When NaMg<sub>2</sub>InSe<sub>2</sub>S<sub>2</sub> (space group Fmm2, No. 42) is calculated with DFT (PBEsol), the total (electronic + ionic) dielectric constant is 7. We ran DFT (PBEsol) on RbCuZnSe<sub>2</sub> (space group Cmme, No. 67) and found that its average volume per atom is 25 A^3/atom. When MgAg<sub>2</sub>SiSe<sub>4</sub> (space group I-4, No. 82) is calculated with PET-MAD-S 1.6 (machine-learned potential), the E<sub>form</sub> is -0.6 eV atom⁻¹. When CaScSb (space group P4/nmm) is calculated with PET-OMAD-S (machine-learned potential), the lowest zone-center optical phonon frequency (negative if imaginary) is 83.62 1/cm. We ran r2SCAN meta-GGA on ordered PtSi<sub>0.75</sub>Ge<sub>0.25</sub> (space group Pm, No. 6) (-1% axial strain in the [001] direction) and found that its lowest zone-center optical phonon frequency (negative if imaginary) is -26.83 1/cm. When Ca3Cd2Al (space group P4/mmm) is calculated with r2SCAN meta-GGA, the average volume per atom is 27 A^3/atom. When AgCuIn<sub>2</sub>Bi<sub>2</sub> (space group F222, No. 22) is calculated with HSE06 hybrid DFT (remark: doubtful: it relaxed to a cell whose proportions differ from the given one's by over 8%), the bulk modulus is 57 GPa. We ran HSE06+BSE on RbTaF<sub>6</sub> (space group Fm-3m, No. 225) (+2% axial strain in the [001] direction) and found that its lowest direct exciton binding energy is 4.937 eV, its E<sub>opt</sub> (first bright exciton) is 5.121 eV and its refractive index at λ = 589 nm from the Bethe–Salpeter equation is 1.386.